DFT results

- Lu2Ru1.25Ti0.75O7 (Fd-3m), random alloy: r2SCAN meta-GGA average first-neighbour Ru–O interatomic distance 1.99 angstrom, average first-neighbour Ti–O interatomic distance 1.96 angstrom
- ScSiTe3 (P-31m), Br on Te's site: HSE06 hybrid DFT (remark: further charges may be stable) (−1/+1) defect level above the top of the valence band 1.10 eV, (−1/+1) defect level below the bottom of the conduction band 0.14 eV
- AlSiP<sub>3</sub> (001) surface (Pnma), terminated by 2 P over P, from the bulk band edges: r2SCAN meta-GGA electron affinity (EA) 4.64 eV
- lanthanum oxysulfate (C2/c), C<sub>O</sub>, Wyckoff position 8f (0.09, 0.37, 0.79), at the chemical potential limit most favorable to the defect: r²SCAN with HSE06 band edges (remark: further charges may be stable) ΔE<sub>f</sub>(q = -2) with the Fermi energy at the VBM 12.08 eV